DFT results

r²SCAN predicts that a neutral As-on-Te antisite in Sc8As3PTe3 (R-3m) (30-atom cell, from the pure elements) has a formation energy of -0.30 eV.

GGA-PBEsol predicts that the Ta_Pt defect in trigonal PtTe2 (P-3m1) (on 1 of 9 sublattice sites) has a lattice constant a of 4.001 Å, a lattice constant c of 5.379 Å, a mean distance from the doped site to its 6 nearest neighbours of 2.771 Å and a change in volume per atom of 1.728 %.

GGA-PBEsol gives the neutral V_Rh defect (next to 3 Sn and 6 U) in hexagonal URhSn (P-62m) (27 atoms/cell) a density of states within about 0.4 eV of the Fermi level of 1.999 states/eV per atom, a spin polarisation near the Fermi level of 77.04 %, a net spin moment of the cell of 19.9 μB and a largest spin moment on one atom of 1.987 μB.

r2SCAN+rVV10 gives orthorhombic FeSeO4 (Pmn2_1) (remark: not the ground state) a volume of 11.8 Å³ per atom.

r²SCAN gives the (100) surface of TeSO4 (Ima2) (9.9 Å film) an ionization energy of 6.60 eV.

GGA-PBEsol predicts that the neutral V_Nb defect in cubic NbIr7 (Fm-3m) (32-atom simulation cell, Nb-rich chemical potentials) (remark: doubtful) has a formation energy of 3.17 eV.

r2SCAN+SOC predicts that tetragonal HfCuGe2(101) surface (P4/nmm) (film thickness 10.4 Å) (remark: doubtful: it includes the strain energy of another functional's geometry) has a surface energy of 1.68 J/m².

PBEsol+DMFT predicts that tetragonal CoPt3Ni4 (P4/mmm) has a largest lasting moment of a d shell in the paramagnet of 1.561 μB and a largest instantaneous moment of a d shell of 1.862 μB.

GGA-PBEsol gives BaSrCl4 (R-3m) a bulk modulus of 36 GPa.

optB88-vdW gives the Ga_Sn defect (site 1 of 2) in orthorhombic Ni6AuIn3Sn2 (Pmm2) (on 1 of 4 sublattice sites) (remark: doubtful: it includes the strain energy of another functional's geometry) a substitution energy of -0.08 eV.

HSE predicts that a neutral Pd vacancy (site 1 of 4) in La3Pd8Cu (Cm) (36-atom cell) has a density of states within about 0.4 eV of the Fermi level of 0.308 states/eV per atom.

HISS gives MgZn3Se3Te (P3m1) a theoretical band gap of 1.86 eV.

GGA-PBEsol predicts that orthorhombic CaPtAl(100) surface (Pnma) (film thickness 7.1 Å) has a work function of 4.23 eV.

GGA-PBEsol predicts that tetragonal RuNi2Ga3(110) surface (P4/mmm) (film thickness 8.5 Å) has a surface energy of 1.44 J/m².

GGA-PBEsol predicts that monoclinic Ga3Al3Sb2PAs3 (Cm) has a hole mass (harmonic mean over directions) of 0.157 m_e, a shear modulus (Hill average) of 38.11 GPa, a Young's modulus (Hill average) of 95.99 GPa, a highest zone-centre vibration of the computed cell of 372.2 cm⁻¹, an energy of mixing from GaAlPAs and GaAlSbAs in the R3m structure of -0.516 meV/atom and a Poisson's ratio (Hill average) of 0.259.

r2SCAN+D3(BJ)-ATM predicts that the neutral Se_Pd defect in orthorhombic PdCu2Se4 (Imma) (28 atoms/cell) has a density of states within about 0.4 eV of the Fermi level of 0.594 states/eV per atom.

GGA-PBEsol gives orthorhombic MgAu6Zn5 (Immm) a volume of 15.6 Å³ per atom.

r2SCAN+SOC gives tetragonal AuZn4Ga(110) surface (P4/mmm) (film thickness 9.7 Å) a work function of 4.34 eV.

r2SCAN+SOC predicts that the neutral V_Si defect (next to 3 Rh, 1 Si and 5 Y) in triclinic Y3RhSi3 (P-1) (28 atoms per supercell, pure elements as reference) (remark: doubtful: it includes the strain energy of another functional's geometry) has a formation energy of 2.59 eV.

GGA-PBEsol gives monoclinic InAl3AsSb3 (Cm) a longitudinal speed of sound in a polycrystal of 4.457 km/s, a transverse speed of sound in a polycrystal of 2.476 km/s and an elastic Debye temperature of 268.3 K.

WC gives tetragonal Ti2WCu(110) surface (P4/mmm) (film thickness 8.9 Å) a work function of 4.54 eV.

OFR2 gives F substituting for O (4-fold site) in RbFeS2O8 (P-3) (1 in 24) (remark: not the ground state) a net spin moment of the cell of 14 μB and a largest spin moment on one atom of 3.936 μB.

r2SCAN+D3(BJ) predicts that the Ca_Na defect (6-fold site) in monoclinic Fr2Na3I5 (C2/m) (on 1 of 9 sublattice sites) (remark: doubtful: it includes the strain energy of another functional's geometry) has a substitution energy of 0.98 eV.

r²SCAN predicts that the (010) surface of Cr3C (Pnma) (6.6 Å film) (remark: doubtful) has a surface energy of 2.61 J/m².

GGA-PBEsol gives the neutral v_V defect in tetragonal NbVFe2 (P4/mmm) (32 atoms per supercell, pure elements as reference) (remark: doubtful: it relaxed to a cell whose proportions differ from the given one's by over 8%) a formation energy of 3.54 eV.

PBEsol+D3(BJ) predicts that a 2D sheet of In2Ga6Se7S (remark: doubtful) has an electron affinity of 3.88 eV.

GGA-PBEsol gives tetragonal Zn3Al(110) surface (P4/mmm) (film thickness 11.8 Å) a work function of 4.53 eV.

HSE predicts that orthorhombic PbClBr(110) surface (Pnma) (film thickness 5.9 Å) has an ionization energy of 7.33 eV.

r²SCAN gives monoclinic Hf2Co4Ga3 (C2/m) a formation energy of -0.37 eV per atom.

HSE predicts that orthorhombic IrB (Pnma) has a density of states within about 0.4 eV of the Fermi level of 0.076 states/eV per atom.

GGA-PBEsol gives tetragonal Zr4RuRh(110) surface (P4/mmm) (film thickness 4.6 Å) a work function of 3.87 eV.

WC gives monoclinic PbSnS2(010) surface (C2/m) (film thickness 16.4 Å) (remark: doubtful: it includes the strain energy of another functional's geometry) a surface energy of 0.56 J/m².